Calculated properties

Crystal & Space group & Case & Functional & Remark & Result \\
\hline
GaAs (gallium arsenide) & - & Ga-site Sn neighboring a vacant Ga site, q = -2 & DFT-r2SCAN & - & As Bader charge (one atom, 1.3 Å from the defect center) -0.45 e; avg. Bader charge (2 As sites, 2.9 Å from defect center) -0.52 e; avg. Bader charge (2 As sites, 3.3 Å from defect center) -0.68 e; avg. Bader charge (2 Ga sites, 3.4 Å from defect center) 0.62 e; Ga Bader charge (one atom, 3.5 Å from the defect center) 0.63 e; As Bader charge (one atom, 3.9 Å from the defect center) -0.53 e \\
CuAu-I ordered InGaAs2 & P-4m2 & vacancy of As, In and Ga in alternate (001) planes (the real alloy is mostly random), charge +1, atom: As with 2 Ga at 2.41 to 2.50 Å and 2 In at 2.64 to 2.67 Å, 4.0 Å from the defect & DFT-r2SCAN & the vacancy's electrons may be shared out unevenly & As Bader charge q (ground state) -0.68 e; shift in the QTAIM atomic charge of As from its value in the defect-free crystal 0.01 e \\